First-principles data

Zn14As2S17 in Cm
functional: r2SCAN+rVV10
volume: 20.8 Å³ per atom

Ca₂N in No. 164
functional: r2SCAN
width of the clear window above the lowest plasmon: 0.54 eV
width of the hyperbolic range of photon energy: 1.07 eV
chroma C*: 5
lightness L*: 50
redness a*: -2
yellowness b*: -5

Si₃As₂PCl₃ in No. 157
functional: r2SCAN+rVV10, averaged at 300 K
mean hole mass: 0.60 mₑ

BaSrS₂ in No. 166
functional: r2SCAN
density-of-states mass of the electrons: 1.08 mₑ
electron mass in the lightest direction: 0.44 mₑ
electron mass in the heaviest direction: 0.45 mₑ
electrons' distance to the next band at their edge: 3.26 eV
density-of-states mass of the holes: 1.76 mₑ
hole mass in the lightest direction: 0.96 mₑ